{"compound": "Bi2Mg2Te5", "space_group": "P-3m1", "system": "(0001) surface, against: Si", "method": "band alignment in G0W0 (on r2SCAN's bands)", "ionisation energy by G0W0 [eV]": 5.35, "electron affinity by G0W0 [eV]": 4.30, "barrier for electrons from silicon by G0W0 at the most stable face [eV]": 0.31, "barrier for holes from silicon by G0W0 at the most stable face [eV]": -0.58, "limiting barrier from silicon by G0W0 [eV]": -0.58}
{"compound": "bismuthyl nitrate(100) surface", "space_group": "Aem2", "method": "band alignment in G0W0 (on r2SCAN's bands)", "ionisation energy by G0W0 [eV]": 9.67, "electron affinity by G0W0 at the most stable face [eV]": 4.53}
{"compound": "wolframite indium orthotantalate(010) surface", "space_group": "P2/c", "method": "band alignment in G0W0 (on r2SCAN's bands)", "ionisation energy by G0W0 [eV]": 8.38, "electron affinity by G0W0 at the most stable face [eV]": 2.64}
{"compound": "Pb2SiS6(110) surface", "space_group": "Ibam", "method": "band alignment in G0W0 (on r2SCAN's bands)", "remark": "the crystal distorts in a learned potential", "ionisation energy by G0W0 [eV]": 6.25, "electron affinity by G0W0 [eV]": 4.38, "barrier for holes from rutile TiO2 by G0W0 [eV]": -1.92, "limiting barrier from rutile TiO2 by G0W0 [eV]": -1.92, "barrier for electrons from rutile TiO2 by G0W0 at the most stable face [eV]": 0.41}
{"compound": "Bi3O2Se3(001) surface", "space_group": "I4/mmm", "method": "band alignment in G0W0 (on r2SCAN's bands)", "ionisation energy by G0W0 [eV]": 5.75, "electron affinity by G0W0 [eV]": 4.72, "margin for making hydrogen at pH 7 by G0W0 [eV]": -0.69, "margin for making oxygen at pH 7 by G0W0 [eV]": 0.49, "limiting margin for splitting neutral water by G0W0 at the most stable face [eV]": -0.69}
{"compound": "hafnium germanate(001) surface", "space_group": "I41/a", "method": "band alignment in G0W0 (on r2SCAN's bands)", "ionisation energy by G0W0 [eV]": 9.38, "electron affinity by G0W0 at the most stable face [eV]": 2.47}
{"compound": "Bi2GeO5(310) surface", "space_group": "Cmc21", "method": "band alignment in G0W0 (on r2SCAN's bands)", "ionisation energy by G0W0 [eV]": 7.75, "electron affinity by G0W0 [eV]": 3.65, "barrier for holes from GaAs by G0W0 at the most stable face [eV]": 2.01, "limiting barrier from GaAs by G0W0 [eV]": 0.51, "barrier for electrons from GaAs by G0W0 at the most stable face [eV]": 0.51}
{"compound": "CsLuCdTe3 (cesium lutetium cadmium telluride)", "space_group": "Cmcm", "system": "(010) slab", "method": "band alignment in G0W0 (on r2SCAN's bands)", "ionisation energy by G0W0 [eV]": 3.61, "electron affinity by G0W0 at the most stable face [eV]": 0.79}
{"compound": "Zn2SnO4", "space_group": "R-3", "system": "(3-1-21) surface", "method": "band alignment in G0W0 (on r2SCAN's bands)", "remark": "a learned potential puts a cut that couldn't be used 0.08 J/m² lower", "ionisation energy by G0W0 [eV]": 7.85, "electron affinity by G0W0 at the most stable face [eV]": 4.41, "expt.": "Zn2SnO4 (Fd-3m): ionisation energy = 7.94 eV, electron affinity = 4.1 eV"}
{"compound": "HgBe2Se3 (mercury beryllium selenide)", "space_group": "Fdd2", "system": "(010) slab", "method": "band alignment in G0W0 (on r2SCAN's bands)", "ionisation energy by G0W0 [eV]": 6.77, "electron affinity by G0W0 at the most stable face [eV]": 3.90}
{"compound": "PbHg2I6 (lead mercury iodide)", "space_group": "C2/m", "system": "(001) slab", "method": "band alignment in G0W0 (on r2SCAN's bands)", "ionisation energy by G0W0 [eV]": 7.37, "electron affinity by G0W0 at the most stable face [eV]": 4.67}
{"compound": "orthorhombic lithium selenoindate(010) surface", "method": "G₀W₀@r2SCAN, with the vacuum from r2SCAN", "ionisation energy by G0W0 [eV]": 7.34, "electron affinity by G0W0 [eV]": 4.20}
{"compound": "BiScO4 (bismuth scandium oxide)", "space_group": "Cmmm", "system": "(010) slab, against: Si", "method": "band alignment in G0W0 (on r2SCAN's bands)", "ionisation energy by G0W0 [eV]": 8.70, "electron affinity by G0W0 [eV]": 6.73, "barrier for electrons from silicon by G0W0 at the most stable face [eV]": -2.11, "barrier for holes from silicon by G0W0 at the most stable face [eV]": 2.76, "limiting barrier from silicon by G0W0 [eV]": -2.11}
{"compound": "Ge4TeSe3(100) surface", "space_group": "Pmn21", "method": "band alignment in G0W0 (on r2SCAN's bands)", "ionisation energy by G0W0 [eV]": 5.02, "electron affinity by G0W0 at the most stable face [eV]": 4.20}
{"compound": "Ba2Ho(BO3)2Cl", "space_group": "P21/m", "system": "(001) surface, atoms: as cut, against: CdTe", "method": "band alignment in G0W0 (on r2SCAN's bands)", "remark": "4f levels left out", "ionisation energy by G0W0 [eV]": 5.60, "electron affinity by G0W0 [eV]": -1.25, "barrier for electrons from CdTe by G0W0 [eV]": 5.74, "barrier for holes from CdTe by G0W0 [eV]": -0.69, "limiting barrier from CdTe by G0W0 [eV]": -0.69}
{"compound": "Hg3ZnS4 (mercury zinc sulfide)", "space_group": "P-43m", "system": "(110) slab", "method": "band alignment in G0W0 (on r2SCAN's bands)", "ionisation energy by G0W0 [eV]": 6.61, "electron affinity by G0W0 [eV]": 5.68}